Sc-Ru-Co compound Sc₂RuCo₃ [R3̄m, no. 166] by SCAN+rVV10 → net magnetic moment μ 0.71 Bohr magnetons per atom
Cs2NiF5 [P4/mmm], -1.2% uniaxial strain along [001] by r2SCAN meta-GGA → net magnetic moment μ 0.00 Bohr magnetons per atom